First-principles data

With hybrid DFT (HSE06), we obtain for C10H14N2O4Se in P21 a calculated band gap of 4.03 eV.